Simulation summary

1. CeAc(BO3)2 (space group C2/c): r2SCAN+U ⟨V_Bader⟩(Ce) 17.5 Å3, ⟨V_Bader⟩(Ac) 21.5 Å3, ⟨V_Bader⟩(B) 1.6 Å3, ⟨V_Bader⟩(O) 15.3 Å3